Relaxed structures from a DFT study of these cases:
- H2 adsorbed on hydroxylated monoclinic ZrO2(-111), with 4.5 bridging OH per nm², carrying the product of Mo(PhEt)2 → Mo(PhEt)* + PhEt
- the reaction Mo(PhEt)* + H2 → Mo(H2)* + PhEt (with the co-reactant's H-H bond parted) on hydroxylated monoclinic ZrO2(-111), with 4.5 bridging OH per nm², carrying the product of Mo(PhEt)2 → Mo(PhEt)* + PhEt
- the reaction Mo(PhEt)* + H2 → MoH(PhEt·H)* on hydroxylated monoclinic ZrO2(-111), with 4.5 bridging OH per nm², carrying the product of Mo(PhEt)2 → Mo(PhEt)* + PhEt

They can include metastable forms and reference structures, such as a clean host or a free molecule. Learned potentials proposed many of the starting structures, and made any amorphous part.

A slab (C8H24MoO78Zr36), relaxed in r2SCAN+rVV10 with the first 45 atoms held:
147
Lattice="11.9703 0 0 -4.9808 11.1149 0 0 0 30" pbc="T T F"
H 0.136 2.003 6.001
H 6.455 5.707 6.001
H 0.808 9.414 6
H 7.439 2.711 6.131
H 1.79 6.416 6.131
H -3.862 10.115 6.135
O -0.314 2.757 6.399
O 6.005 6.461 6.4
O 0.357 10.167 6.4
O 7.946 3.331 6.665
O 2.297 7.037 6.664
O -3.355 10.739 6.665
O 10.665 0.424 7.316
O 5.014 4.129 7.315
O -0.636 7.834 7.316
O 4.149 0.677 7.63
O 8.146 0.699 7.563
Zr 9.684 2.355 7.648
O -1.501 4.382 7.631
O 2.496 4.404 7.561
Zr 4.033 6.059 7.648
O -3.155 8.109 7.562
O 4.819 8.087 7.63
Zr -1.617 9.764 7.648
Zr 3.741 2.632 8.046
Zr -1.91 6.337 8.046
Zr 4.411 10.042 8.046
Zr 6.226 0.108 8.101
Zr 0.575 3.813 8.1
Zr 6.894 7.518 8.101
O 1.751 2.014 8.175
O 8.07 5.719 8.178
O 2.42 9.424 8.178
Zr 0.501 0.4 8.405
Zr 6.821 4.106 8.405
Zr 1.17 7.811 8.405
O 5.89 2.14 8.743
O 0.24 5.845 8.743
O 6.559 9.55 8.743
O -0.659 2.231 9.026
O 5.661 5.936 9.027
O 0.01 9.641 9.027
O 8.57 3.07 9.241
O 2.919 6.775 9.241
O -2.731 10.48 9.241
O 3.79 3.005 9.988
O -1.852 6.722 9.989
O 4.472 10.414 9.99
O 6.68 0.195 10.313
O 1.028 3.894 10.329
O 7.362 7.61 10.325
O 0.252 0.31 10.548
O 6.559 4.019 10.543
O 0.91 7.73 10.544
Zr 5.56 2.036 10.841
Zr 6.23 9.434 10.838
Zr -0.11 5.753 10.884
O 4.245 0.468 11.036
O -1.407 4.164 11.028
O 4.917 7.878 11.014
Zr -0.28 2.336 11.165
Zr 6.04 6.05 11.164
Zr 0.399 9.743 11.167
Zr 8.618 3.549 11.256
Zr 2.966 7.26 11.256
Zr -2.669 10.971 11.267
O 9.739 1.721 11.399
O 4.088 5.431 11.409
O -1.561 9.153 11.439
Zr 8.427 0.157 11.581
Zr 2.765 3.871 11.582
Zr -2.83 7.543 11.602
O 1.776 1.863 11.907
O 8.096 5.573 11.883
O 2.466 9.285 11.863
O 7.293 1.984 12.103
O 1.65 5.71 12.106
O -3.995 9.399 12.134
O 4.537 2.895 12.438
O 5.249 10.323 12.447
O -1.117 6.604 12.47
O -0.238 2.786 13.203
O 6.074 6.523 13.182
O 0.468 10.225 13.18
O 8.968 3.612 13.379
O 3.335 7.369 13.391
O -2.34 11.081 13.482
O 8.101 0.045 13.677
O 2.427 3.779 13.677
O -3.199 7.441 13.71
Zr 7.825 5.47 14.008
Zr 2.196 9.172 14.011
Zr 1.508 1.789 14.055
O 0.896 7.594 14.235
Zr -3.594 9.435 14.244
Zr 7.784 2.079 14.312
O 6.582 3.889 14.285
Zr 2.07 5.81 14.323
Zr 4.58 3.32 14.366
Zr 5.264 10.657 14.395
O 0.309 0.141 14.468
Zr -1.089 6.962 14.566
Zr -0.575 11.111 14.746
O 5.834 1.532 14.824
O 9.838 1.501 14.795
Zr -1.364 3.516 14.783
O 4.167 5.246 14.819
Zr 4.954 7.245 14.783
O 6.474 8.863 14.788
O 0.176 5.188 14.871
O -1.551 9.065 14.908
O 3.309 1.838 15.109
O -2.355 5.378 15.056
O 3.991 9.177 15.124
O 6.725 6.317 15.745
O 1.117 9.985 15.698
O 0.378 2.605 15.777
O 8.645 3.101 16.038
O 2.939 6.866 16.024
H 7.265 7.022 16.132
H 0.876 3.252 16.286
H 8.188 3.855 16.428
H 2.473 7.614 16.416
H 1.561 10.458 16.408
O -1.476 10.754 16.649
Mo -1.515 8.659 16.952
H -0.898 5.606 17.065
H 3.276 0.315 17.289
H 8.652 6.192 17.315
C -1.197 6.497 17.6
H 7.345 1.224 17.726
C -2.564 6.823 17.763
H 6.636 1.03 17.852
H 0.841 7.106 17.962
H 2.028 9.217 18.062
C -0.197 7.339 18.158
C -2.93 7.969 18.527
H 7.999 8.239 18.642
C -0.547 8.46 18.966
C 1.927 9.119 19.146
C -1.921 8.742 19.157
H 2.273 8.121 19.419
H 0.215 10.401 19.415
C 0.492 9.356 19.597
H 2.599 9.841 19.611
H -2.197 9.647 19.69
H 0.442 9.223 20.685

A slab (C8H24MoO78Zr36), relaxed in r2SCAN+rVV10 with the first 45 atoms held:
147
Lattice="11.9703 0 0 -4.9808 11.1149 0 0 0 30" pbc="T T F"
H 0.136 2.003 6.001
H 6.455 5.707 6.001
H 0.808 9.414 6
H 7.439 2.711 6.131
H 1.79 6.416 6.131
H -3.862 10.115 6.135
O -0.314 2.757 6.399
O 6.005 6.461 6.4
O 0.357 10.167 6.4
O 7.946 3.331 6.665
O 2.297 7.037 6.664
O -3.355 10.739 6.665
O 10.665 0.424 7.316
O 5.014 4.129 7.315
O -0.636 7.834 7.316
O 4.149 0.677 7.63
O 8.146 0.699 7.563
Zr 9.684 2.355 7.648
O -1.501 4.382 7.631
O 2.496 4.404 7.561
Zr 4.033 6.059 7.648
O -3.155 8.109 7.562
O 4.819 8.087 7.63
Zr -1.617 9.764 7.648
Zr 3.741 2.632 8.046
Zr -1.91 6.337 8.046
Zr 4.411 10.042 8.046
Zr 6.226 0.108 8.101
Zr 0.575 3.813 8.1
Zr 6.894 7.518 8.101
O 1.751 2.014 8.175
O 8.07 5.719 8.178
O 2.42 9.424 8.178
Zr 0.501 0.4 8.405
Zr 6.821 4.106 8.405
Zr 1.17 7.811 8.405
O 5.89 2.14 8.743
O 0.24 5.845 8.743
O 6.559 9.55 8.743
O -0.659 2.231 9.026
O 5.661 5.936 9.027
O 0.01 9.641 9.027
O 8.57 3.07 9.241
O 2.919 6.775 9.241
O -2.731 10.48 9.241
O 3.791 3.005 9.987
O -1.852 6.723 9.989
O 4.471 10.414 9.99
O 6.68 0.194 10.313
O 1.028 3.894 10.328
O 7.361 7.61 10.325
O 0.251 0.31 10.548
O 6.558 4.018 10.543
O 0.909 7.73 10.544
Zr 5.56 2.035 10.841
Zr 6.229 9.434 10.839
Zr -0.111 5.752 10.884
O 4.245 0.468 11.035
O -1.407 4.164 11.026
O 4.917 7.878 11.015
Zr -0.28 2.336 11.164
Zr 6.04 6.049 11.164
Zr 0.398 9.744 11.167
Zr 8.618 3.549 11.256
Zr 2.966 7.26 11.256
Zr -2.67 10.971 11.267
O 9.739 1.721 11.4
O 4.088 5.43 11.409
O -1.56 9.153 11.44
Zr 8.427 0.156 11.583
Zr 2.765 3.87 11.581
Zr -2.832 7.544 11.602
O 1.777 1.863 11.905
O 8.095 5.573 11.881
O 2.464 9.285 11.866
O 7.293 1.984 12.104
O 1.649 5.71 12.106
O -3.995 9.399 12.133
O 4.538 2.894 12.437
O 5.246 10.323 12.448
O -1.117 6.602 12.471
O -0.234 2.791 13.2
O 6.074 6.522 13.182
O 0.468 10.229 13.182
O 8.968 3.615 13.378
O 3.332 7.368 13.391
O -2.341 11.082 13.481
O 8.1 0.044 13.681
O 2.429 3.779 13.676
O -3.202 7.439 13.707
Zr 7.827 5.471 14.008
Zr 2.194 9.172 14.014
Zr 1.51 1.788 14.054
O 0.895 7.594 14.24
Zr -3.597 9.436 14.245
Zr 7.784 2.079 14.31
O 6.583 3.889 14.283
Zr 2.071 5.809 14.323
Zr 4.582 3.321 14.365
Zr 5.261 10.658 14.396
O 0.306 0.142 14.465
Zr -1.09 6.96 14.564
Zr -0.575 11.111 14.745
O 5.837 1.532 14.837
O 9.843 1.507 14.781
Zr -1.36 3.516 14.779
O 4.167 5.246 14.821
Zr 4.955 7.244 14.782
O 6.47 8.864 14.784
O 0.179 5.187 14.871
O -1.548 9.061 14.893
O 3.313 1.84 15.105
O -2.351 5.375 15.058
O 3.989 9.173 15.122
O 6.728 6.318 15.744
O 1.11 9.982 15.709
O 0.38 2.604 15.776
O 8.64 3.09 16.041
O 2.94 6.867 16.024
H 7.274 7.019 16.133
H 0.879 3.254 16.281
H 8.18 3.839 16.435
H 2.47 7.617 16.407
H 1.57 10.448 16.413
O -1.551 10.752 16.615
Mo -1.568 8.668 16.936
H -0.796 5.652 17.1
H 3.232 0.315 17.263
H 8.577 0.679 17.336
H 8.719 6.111 17.263
H 3.548 11.065 17.496
C -1.16 6.531 17.616
C -2.549 6.784 17.731
H 0.829 7.284 18.043
C -0.235 7.436 18.199
C -3.009 7.913 18.469
H 7.902 8.119 18.544
H 1.194 9.553 18.935
C -0.68 8.548 18.975
C -2.072 8.752 19.124
C 0.317 9.488 19.588
H -2.422 9.64 19.639
H -0.11 10.495 19.641
H 1.196 8.042 20.946
C 0.753 9.039 20.984
H 1.49 9.724 21.408
H -0.103 8.996 21.659

A slab (C8H22MoO78Zr36), relaxed in r2SCAN+rVV10 with the first 45 atoms held:
145
Lattice="11.9703 0 0 -4.9808 11.1149 0 0 0 30" pbc="T T F"
H 0.136 2.003 6.001
H 6.455 5.707 6.001
H 0.808 9.414 6
H 7.439 2.711 6.131
H 1.79 6.416 6.131
H -3.862 10.115 6.135
O -0.314 2.757 6.399
O 6.005 6.461 6.4
O 0.357 10.167 6.4
O 7.946 3.331 6.665
O 2.297 7.037 6.664
O -3.355 10.739 6.665
O 10.665 0.424 7.316
O 5.014 4.129 7.315
O -0.636 7.834 7.316
O 4.149 0.677 7.63
O 8.146 0.699 7.563
Zr 9.684 2.355 7.648
O -1.501 4.382 7.631
O 2.496 4.404 7.561
Zr 4.033 6.059 7.648
O -3.155 8.109 7.562
O 4.819 8.087 7.63
Zr -1.617 9.764 7.648
Zr 3.741 2.632 8.046
Zr -1.91 6.337 8.046
Zr 4.411 10.042 8.046
Zr 6.226 0.108 8.101
Zr 0.575 3.813 8.1
Zr 6.894 7.518 8.101
O 1.751 2.014 8.175
O 8.07 5.719 8.178
O 2.42 9.424 8.178
Zr 0.501 0.4 8.405
Zr 6.821 4.106 8.405
Zr 1.17 7.811 8.405
O 5.89 2.14 8.743
O 0.24 5.845 8.743
O 6.559 9.55 8.743
O -0.659 2.231 9.026
O 5.661 5.936 9.027
O 0.01 9.641 9.027
O 8.57 3.07 9.241
O 2.919 6.775 9.241
O -2.731 10.48 9.241
O 3.791 3.004 9.987
O -1.852 6.723 9.988
O 4.471 10.413 9.99
O 6.68 0.194 10.313
O 1.028 3.894 10.328
O 7.362 7.61 10.324
O 0.252 0.31 10.547
O 6.558 4.018 10.543
O 0.91 7.73 10.544
Zr 5.561 2.036 10.841
Zr 6.229 9.434 10.838
Zr -0.11 5.753 10.884
O 4.245 0.467 11.037
O -1.407 4.164 11.026
O 4.917 7.878 11.014
Zr -0.281 2.336 11.165
Zr 6.04 6.049 11.165
Zr 0.398 9.743 11.169
Zr 8.618 3.548 11.257
Zr 2.966 7.26 11.256
Zr -2.67 10.971 11.267
O 9.739 1.72 11.399
O 4.088 5.431 11.409
O -1.56 9.153 11.44
Zr 8.427 0.157 11.582
Zr 2.765 3.87 11.581
Zr -2.831 7.543 11.601
O 1.776 1.864 11.905
O 8.096 5.572 11.881
O 2.464 9.285 11.866
O 7.292 1.984 12.104
O 1.65 5.71 12.105
O -3.995 9.4 12.132
O 4.537 2.894 12.437
O 5.247 10.323 12.446
O -1.117 6.603 12.469
O -0.238 2.788 13.202
O 6.074 6.522 13.182
O 0.469 10.227 13.186
O 8.969 3.612 13.378
O 3.335 7.371 13.391
O -2.341 11.083 13.48
O 8.101 0.044 13.678
O 2.429 3.779 13.675
O -3.201 7.439 13.706
Zr 7.827 5.47 14.009
Zr 2.196 9.172 14.015
Zr 1.509 1.789 14.055
O 0.896 7.592 14.231
Zr -3.597 9.436 14.24
Zr 7.783 2.08 14.314
O 6.581 3.889 14.28
Zr 2.071 5.809 14.321
Zr 4.58 3.321 14.365
Zr 5.262 10.658 14.393
O 0.306 0.142 14.463
Zr -1.088 6.961 14.563
Zr -0.576 11.112 14.748
O 5.833 1.534 14.832
O 9.839 1.503 14.791
Zr -1.363 3.516 14.783
O 4.167 5.247 14.82
Zr 4.955 7.245 14.783
O 6.471 8.863 14.782
O 0.179 5.187 14.87
O -1.555 9.062 14.899
O 3.31 1.84 15.106
O -2.351 5.377 15.057
O 3.99 9.177 15.127
O 6.728 6.316 15.744
O 1.105 9.978 15.704
O 0.379 2.603 15.775
O 8.641 3.1 16.035
O 2.939 6.868 16.022
H 7.275 7.013 16.139
H 0.878 3.25 16.286
H 8.184 3.852 16.429
H 2.47 7.617 16.408
H 1.52 10.366 16.479
O -1.523 10.753 16.629
Mo -1.544 8.664 16.943
H -0.82 5.636 17.082
H 3.264 0.314 17.28
H 8.708 6.136 17.302
C -1.157 6.519 17.608
C -2.538 6.796 17.756
H 0.856 7.226 17.999
C -0.201 7.405 18.172
C -2.959 7.93 18.509
H 7.958 8.155 18.61
H 1.29 9.485 18.887
C -0.607 8.524 18.959
C -1.992 8.752 19.142
C 0.421 9.441 19.555
H 0.017 10.458 19.614
H -2.313 9.647 19.663
H 1.29 7.976 20.897
C 0.871 8.982 20.942
H 1.631 9.65 21.353
H 0.026 8.959 21.633

A slab (H14MoO78Zr36, net moment 2 μB), relaxed in r2SCAN+rVV10 with the first 45 atoms held:
129
Lattice="11.9703 0 0 -4.9808 11.1149 0 0 0 30" pbc="T T F"
H 0.136 2.003 6.001
H 6.455 5.707 6.001
H 0.808 9.414 6
H 7.439 2.711 6.131
H 1.79 6.416 6.131
H -3.862 10.115 6.135
O -0.314 2.757 6.399
O 6.005 6.461 6.4
O 0.357 10.167 6.4
O 7.946 3.331 6.665
O 2.297 7.037 6.664
O -3.355 10.739 6.665
O 10.665 0.424 7.316
O 5.014 4.129 7.315
O -0.636 7.834 7.316
O 4.149 0.677 7.63
O 8.146 0.699 7.563
Zr 9.684 2.355 7.648
O -1.501 4.382 7.631
O 2.496 4.404 7.561
Zr 4.033 6.059 7.648
O -3.155 8.109 7.562
O 4.819 8.087 7.63
Zr -1.617 9.764 7.648
Zr 3.741 2.632 8.046
Zr -1.91 6.337 8.046
Zr 4.411 10.042 8.046
Zr 6.226 0.108 8.101
Zr 0.575 3.813 8.1
Zr 6.894 7.518 8.101
O 1.751 2.014 8.175
O 8.07 5.719 8.178
O 2.42 9.424 8.178
Zr 0.501 0.4 8.405
Zr 6.821 4.106 8.405
Zr 1.17 7.811 8.405
O 5.89 2.14 8.743
O 0.24 5.845 8.743
O 6.559 9.55 8.743
O -0.659 2.231 9.026
O 5.661 5.936 9.027
O 0.01 9.641 9.027
O 8.57 3.07 9.241
O 2.919 6.775 9.241
O -2.731 10.48 9.241
O 3.789 2.995 9.992
O -1.849 6.723 9.989
O 4.468 10.434 9.977
O 6.674 0.201 10.312
O 1.037 3.886 10.327
O 7.351 7.594 10.307
O 0.248 0.322 10.545
O 6.562 4.023 10.544
O 0.909 7.722 10.544
Zr 5.556 2.032 10.842
Zr -0.091 5.735 10.849
Zr 6.233 9.44 10.838
O -1.4 4.17 11.015
O 4.917 7.874 11.016
O 4.248 0.459 11.065
Zr -0.28 2.331 11.178
Zr 6.037 6.044 11.167
Zr 0.397 9.745 11.169
Zr 8.621 3.568 11.255
Zr 2.97 7.259 11.252
Zr -2.683 10.945 11.295
O 9.74 1.739 11.414
O 4.083 5.424 11.409
O -1.546 9.133 11.443
Zr 8.425 0.169 11.564
Zr 2.769 3.858 11.591
Zr -2.877 7.575 11.578
O 1.785 1.84 11.931
O 8.101 5.591 11.888
O 2.463 9.287 11.853
O 7.299 2.005 12.102
O 1.649 5.698 12.109
O -4.001 9.399 12.065
O 4.542 2.898 12.44
O -1.104 6.586 12.45
O 5.206 10.325 12.414
O -0.231 2.819 13.206
O 6.084 6.507 13.187
O 0.461 10.196 13.205
O 8.985 3.665 13.388
O 3.34 7.362 13.387
O -2.32 11.011 13.539
O 8.095 0.057 13.663
O 2.431 3.759 13.69
O -3.15 7.491 13.685
Zr 7.825 5.5 14.026
Zr 2.213 9.177 14.004
Zr 1.509 1.756 14.066
O 0.917 7.581 14.228
O 0.241 0.162 14.325
Zr 7.792 2.105 14.303
O 6.589 3.897 14.283
Zr 2.099 5.793 14.315
Zr 4.582 3.299 14.37
Zr -1.053 6.953 14.396
Zr -3.652 9.441 14.409
Zr 5.221 10.673 14.356
O 6.378 8.864 14.669
O 5.839 1.525 14.803
O 9.822 1.532 14.779
Zr -1.358 3.546 14.789
O 4.17 5.23 14.803
Zr 4.952 7.255 14.783
Zr -0.535 11.075 14.795
O 0.166 5.218 14.861
O 3.313 1.806 15.139
O -2.329 5.465 15.1
O -1.424 8.946 15.137
O 3.963 9.187 15.138
O 6.712 6.323 15.744
O 1.178 9.972 15.688
O 0.371 2.594 15.769
O 8.659 3.152 16.028
O 2.964 6.853 16.019
H 7.274 6.981 16.195
H 0.88 3.179 16.338
H -3.594 8.25 16.273
H 8.21 3.907 16.424
H 2.513 7.611 16.406
H 1.564 10.37 16.471
Mo -2.382 9.455 16.823
H -3.843 10.331 16.776
O -0.987 11.012 16.956
H 3.613 0.759 17.161

A slab (H14MoO78Zr36, net moment 2 μB), relaxed in r2SCAN+rVV10 with the first 45 atoms held:
129
Lattice="11.9703 0 0 -4.9808 11.1149 0 0 0 30" pbc="T T F"
H 0.136 2.003 6.001
H 6.455 5.707 6.001
H 0.808 9.414 6
H 7.439 2.71 6.131
H 1.79 6.416 6.131
H -3.862 10.115 6.135
O -0.314 2.757 6.399
O 6.005 6.461 6.4
O 0.357 10.167 6.4
O 7.946 3.331 6.665
O 2.297 7.037 6.664
O -3.355 10.739 6.665
O 10.665 0.424 7.316
O 5.014 4.129 7.315
O -0.636 7.834 7.316
O 4.15 0.677 7.63
O 8.146 0.699 7.563
Zr 9.684 2.355 7.648
O -1.501 4.382 7.631
O 2.496 4.404 7.561
Zr 4.033 6.059 7.648
O -3.154 8.109 7.562
O 4.819 8.087 7.63
Zr -1.617 9.764 7.648
Zr 3.741 2.632 8.046
Zr -1.91 6.337 8.046
Zr 4.411 10.042 8.046
Zr 6.226 0.108 8.101
Zr 0.575 3.813 8.1
Zr 6.894 7.518 8.101
O 1.75 2.014 8.175
O 8.07 5.719 8.178
O 2.42 9.424 8.178
Zr 0.501 0.4 8.405
Zr 6.821 4.106 8.405
Zr 1.17 7.811 8.405
O 5.89 2.14 8.743
O 0.24 5.845 8.743
O 6.559 9.55 8.743
O -0.659 2.231 9.026
O 5.661 5.936 9.027
O 0.01 9.641 9.027
O 8.57 3.07 9.241
O 2.919 6.775 9.241
O -2.731 10.48 9.241
O 3.79 3.004 9.989
O -1.848 6.725 9.993
O 4.47 10.424 9.982
O 6.678 0.196 10.307
O 1.031 3.894 10.327
O 7.359 7.6 10.316
O 0.248 0.318 10.545
O 6.559 4.02 10.544
O 0.909 7.724 10.545
Zr 5.556 2.031 10.84
Zr 6.237 9.437 10.839
Zr -0.102 5.744 10.868
O 4.243 0.463 11.041
O -1.404 4.168 11.02
O 4.918 7.876 11.014
Zr -0.282 2.335 11.169
Zr 6.04 6.047 11.166
Zr 0.399 9.745 11.161
Zr 8.617 3.557 11.255
Zr 2.971 7.258 11.252
Zr -2.68 10.958 11.284
O 9.738 1.728 11.404
O 4.087 5.425 11.412
O -1.546 9.143 11.452
Zr 8.425 0.162 11.568
Zr 2.765 3.863 11.586
Zr -2.856 7.565 11.597
O 1.775 1.857 11.914
O 8.1 5.583 11.883
O 2.468 9.282 11.855
O 7.293 1.99 12.097
O 1.649 5.704 12.112
O -3.995 9.404 12.09
O 4.531 2.886 12.441
O 5.229 10.328 12.427
O -1.109 6.582 12.479
O -0.236 2.801 13.206
O 6.08 6.518 13.184
O 0.497 10.256 13.174
O 8.974 3.625 13.375
O 3.34 7.367 13.39
O -2.343 11.071 13.506
O 8.105 0.052 13.669
O 2.428 3.767 13.688
O -3.168 7.468 13.698
Zr 7.826 5.483 14.013
Zr 2.207 9.176 14.005
Zr 1.505 1.774 14.06
O 0.913 7.584 14.243
Zr 7.791 2.095 14.301
O 6.581 3.894 14.263
Zr 2.09 5.803 14.321
O 0.264 0.157 14.426
Zr 4.58 3.314 14.367
Zr -3.633 9.445 14.352
Zr 5.234 10.667 14.371
Zr -1.067 6.937 14.481
Zr 4.443 0.002 14.743
O 6.409 8.864 14.707
O 5.841 1.54 14.811
O 9.828 1.518 14.796
Zr -1.364 3.521 14.791
O 4.171 5.239 14.804
Zr 4.956 7.252 14.781
O 0.175 5.21 14.886
O -1.391 9.043 14.856
O 3.309 1.822 15.14
O -2.342 5.391 15.053
O 3.969 9.185 15.134
O 6.723 6.306 15.741
O 1.137 9.976 15.687
O 0.38 2.608 15.781
O 8.635 3.125 16.029
O 2.969 6.855 16.023
H 7.294 6.938 16.207
H 0.877 3.265 16.279
H -3.575 8.407 16.296
H 8.187 3.886 16.416
H 2.51 7.605 16.419
H 1.542 10.404 16.444
H -1.772 7.367 16.622
Mo -2.046 9.108 16.709
O -1.085 10.95 16.892
H 3.426 0.652 17.095

A slab (C8H22MoO78Zr36), relaxed in r2SCAN+rVV10 with the first 45 atoms held:
145
Lattice="11.9703 0 0 -4.9808 11.1149 0 0 0 30" pbc="T T F"
H 0.136 2.003 6.001
H 6.455 5.707 6.001
H 0.808 9.414 6
H 7.439 2.711 6.131
H 1.79 6.416 6.131
H -3.862 10.115 6.135
O -0.314 2.757 6.399
O 6.005 6.461 6.4
O 0.357 10.167 6.4
O 7.946 3.331 6.665
O 2.297 7.037 6.664
O -3.355 10.739 6.665
O 10.665 0.424 7.316
O 5.014 4.129 7.315
O -0.636 7.834 7.316
O 4.149 0.677 7.63
O 8.146 0.699 7.563
Zr 9.684 2.355 7.648
O -1.501 4.382 7.631
O 2.496 4.404 7.561
Zr 4.033 6.059 7.648
O -3.155 8.109 7.562
O 4.819 8.087 7.63
Zr -1.617 9.764 7.648
Zr 3.741 2.632 8.046
Zr -1.91 6.337 8.046
Zr 4.411 10.042 8.046
Zr 6.226 0.108 8.101
Zr 0.575 3.813 8.1
Zr 6.894 7.518 8.101
O 1.751 2.014 8.175
O 8.07 5.719 8.178
O 2.42 9.424 8.178
Zr 0.501 0.4 8.405
Zr 6.821 4.106 8.405
Zr 1.17 7.811 8.405
O 5.89 2.14 8.743
O 0.24 5.845 8.743
O 6.559 9.55 8.743
O -0.659 2.231 9.026
O 5.661 5.936 9.027
O 0.01 9.641 9.027
O 8.57 3.07 9.241
O 2.919 6.775 9.241
O -2.731 10.48 9.241
O 3.791 3.004 9.987
O -1.852 6.722 9.988
O 4.471 10.413 9.99
O 6.68 0.194 10.313
O 1.028 3.894 10.328
O 7.362 7.61 10.324
O 0.252 0.31 10.547
O 6.558 4.018 10.543
O 0.91 7.73 10.544
Zr 5.561 2.036 10.841
Zr 6.229 9.434 10.838
Zr -0.11 5.753 10.884
O 4.245 0.467 11.036
O -1.407 4.164 11.027
O 4.917 7.878 11.014
Zr -0.281 2.336 11.165
Zr 6.04 6.049 11.165
Zr 0.398 9.743 11.169
Zr 8.618 3.548 11.257
Zr 2.966 7.26 11.256
Zr -2.67 10.971 11.267
O 9.739 1.72 11.399
O 4.088 5.431 11.409
O -1.56 9.153 11.441
Zr 8.427 0.157 11.582
Zr 2.765 3.87 11.581
Zr -2.831 7.542 11.602
O 1.776 1.864 11.905
O 8.096 5.572 11.881
O 2.464 9.285 11.866
O 7.293 1.984 12.103
O 1.65 5.711 12.105
O -3.995 9.4 12.132
O 4.537 2.894 12.437
O 5.247 10.323 12.446
O -1.117 6.603 12.469
O -0.238 2.788 13.202
O 6.075 6.523 13.182
O 0.469 10.227 13.186
O 8.969 3.612 13.378
O 3.335 7.371 13.391
O -2.34 11.083 13.48
O 8.101 0.044 13.678
O 2.429 3.779 13.675
O -3.201 7.439 13.706
Zr 7.827 5.47 14.009
Zr 2.196 9.172 14.015
Zr 1.509 1.789 14.055
O 0.896 7.593 14.232
Zr -3.597 9.436 14.24
Zr 7.783 2.079 14.314
O 6.581 3.889 14.28
Zr 2.071 5.809 14.321
Zr 4.58 3.321 14.365
Zr 5.262 10.658 14.393
O 0.307 0.142 14.463
Zr -1.088 6.961 14.564
Zr -0.576 11.112 14.747
O 5.833 1.534 14.832
O 9.839 1.503 14.791
Zr -1.363 3.515 14.783
O 4.167 5.247 14.819
Zr 4.956 7.245 14.783
O 6.471 8.863 14.784
O 0.179 5.187 14.87
O -1.555 9.062 14.898
O 3.31 1.84 15.106
O -2.351 5.377 15.057
O 3.99 9.177 15.126
O 6.728 6.316 15.744
O 1.106 9.979 15.704
O 0.379 2.603 15.776
O 8.641 3.1 16.035
O 2.94 6.868 16.022
H 7.275 7.012 16.14
H 0.878 3.25 16.286
H 8.183 3.851 16.429
H 2.471 7.617 16.408
H 1.519 10.37 16.478
O -1.522 10.753 16.629
Mo -1.544 8.664 16.942
H -0.821 5.635 17.081
H 3.264 0.315 17.279
H 8.707 6.135 17.303
C -1.157 6.519 17.607
C -2.538 6.795 17.756
H 0.855 7.227 17.996
C -0.201 7.405 18.17
C -2.959 7.931 18.506
H 7.958 8.158 18.606
H 1.29 9.484 18.89
C -0.607 8.523 18.959
C -1.991 8.751 19.141
C 0.421 9.438 19.558
H 0.018 10.454 19.621
H -2.312 9.647 19.662
H 1.29 7.966 20.894
C 0.872 8.973 20.944
H 1.632 9.639 21.357
H 0.028 8.948 21.634
